Calculated properties

When an O atom (bonded to 3 Ga; 2.97 Å from the defect) at an O vacancy holding one H (charge -1; as H on metal; the missing O was bonded to 1 In, 1 Ga and 1 Zn; nearest metals Zn at 1.8 Å, In at 2.4 Å, Ga at 2.8 Å, In at 2.9 Å and Zn at 3.0 Å) in amorphous InGaZnO4 of low density (5.53 g/cm³) is calculated with r²SCAN (remark: such values missed their lab check; a learned potential made the glass; metals trap two of the electrons, and in HSE06 such forms are almost never as stable as charge +1; includes a lasting rearrangement of the glass), the ¹⁷O quadrupolar coupling constant C_Q is -4.47 MHz and the asymmetry ηQ of the quadrupole coupling tensor is 0.84.